## VSi2 (P6_222, No. 180), F trapped at a vacancy of Si, F next to 2 V and 4 Si
r²SCAN results
smallest ħω of the three localized F modes in a rigid host lattice: 30 meV
F LVM energy (middle of 3 modes, fixed host): 36 meV
ħω_max of the three F modes (fixed host): 39 meV